Calculations on Cs$_{3}$Se$_{4}$Ta (I-42m) with DFT (PBEsol) yield a hole conductivity effective mass (directional harmonic mean) of 1.869 m_0.
Calculations on Hg$_{2}$Mg$_{3}$SeTe$_{4}$ (R3m) with DFT (r2SCAN) yield a hole conductivity effective mass (directional harmonic mean) of 0.227 m_0.
Calculations on F$_{6}$PTl (R-3) with DFT (r2SCAN) yield a hole conductivity effective mass (directional harmonic mean) of 4.171 m_0.
Calculations on pyrite-type N$_{2}$Si ((001) plane strained biaxially by -1.2%) with mBJ (remark: doubtful) yield a hole conductivity effective mass (directional harmonic mean) of 0.722 m_0.
With r2SCAN+D3(BJ), we obtain for C$_{18}$H$_{10}$Cl$_{2}$O$_{2}$Te$_{2}$ (P-1) (remark: doubtful) a hole conductivity effective mass (directional harmonic mean) of 3.352 m_0.
With SG4, we obtain for xenon (P6$_{3}$/mmc) (at 2 GPa) a hole conductivity effective mass (directional harmonic mean) of 1.143 m_0.
Calculations on O$_{6}$PbSn$_{2}$Sr (I-42m) ((100) biaxial strain, ε$_{∥}$ = +3%, ε$_{⊥}$ = 0) with DFT (r2SCAN) yield a hole conductivity effective mass (directional harmonic mean) of 1.461 m_0, a median ħω of optical transitions of 7.015 eV, an elastic strain energy of 26.18 meV per atom and an average of the two in-plane principal stresses (tension taken as positive) of 10.02 GPa.
Calculations on CS2 (P42/mnm) with hybrid DFT (HSE06) (remark: doubtful) yield a hole conductivity effective mass (directional harmonic mean) of 1.135 m_0.
Calculations on rhombohedral bismuth ferrite ((11-20) plane strained biaxially by -2%) with DFT (r2SCAN) (remark: doubtful) yield a hole conductivity effective mass (directional harmonic mean) of 1.393 m_0.
With PBEsol+D3(BJ), we obtain for C$_{4}$H$_{6}$N$_{6}$O$_{3}$ (C2/c) (remark: doubtful) a hole conductivity effective mass (directional harmonic mean) of 4.667 m_0.
Calculations on ClFYb (P4/nmm) (at 6 GPa) with DFT (PBEsol) yield a hole conductivity effective mass (directional harmonic mean) of 0.965 m_0 and a median ħω of optical transitions of 10.51 eV.
Calculations on BeCuGaSe$_{3}$ (Cc) ((001) plane strained biaxially by -0.5%) with GLLB-SC yield a hole conductivity effective mass (directional harmonic mean) of 0.415 m_0.
Calculations on BGaNP (C2/m) with DFT (r2SCAN) (remark: doubtful) yield a hole conductivity effective mass (directional harmonic mean) of 0.451 m_0.
With DFT (PBEsol), we obtain for AgCsO$_{2}$ (Pmmm) a hole conductivity effective mass (directional harmonic mean) of 1.807 m_0, an arithmetic mean of the Voigt and Reuss shear moduli of 21.67 GPa, a polycrystalline Young's modulus (Hill) of 56.09 GPa, an isotropic Poisson ratio (VRH) of 0.294 and a polycrystalline longitudinal elastic wave velocity v$_{l}$ of 3.541 km s⁻¹.
With DFT (r2SCAN), we obtain for Rb2KI3Br6 (C2/m) (remark: doubtful) a hole conductivity effective mass (directional harmonic mean) of 1.319 m_0.
Calculations on Mg$_{4}$O$_{7}$Zn$_{3}$ (R-3m) (at 8 GPa) with DFT (PBEsol) yield a hole conductivity effective mass (directional harmonic mean) of 1.181 m_0.